DFT (PBEsol) gives a substitutional Sn impurity (SnNb) in body-centered cubic niobium metal (remark: this method missed its lab check) an isotropic elastic dipole (positive for lattice expansion) of 3.2 eV.